Simulation summary

Within HSE06 on r2SCAN geometries, an O atom (neighbours Zn at 1.99 Å (which has 4 O), In at 2.14 Å (4 O), In at 2.16 Å (4 O), In at 2.38 Å (6 O); 2.74 Å from the defect) at an O vacancy (charge +1; the missing O was bonded to 2 In and 2 Zn; nearest metals In at 2.2 Å, Zn at 2.4 Å, In at 2.5 Å, Zn at 2.6 Å and Ga at 3.7 Å) in a-InGaZnO4 (low density, 5.24 g/cc) (remark: a learned potential made the glass; this form is never the stable one in HSE06) is found to have an integrated s spin density within the atom's PAW sphere of 0.008 electrons and an on-site p spin magnetisation within the PAW radius of 0.041 electrons.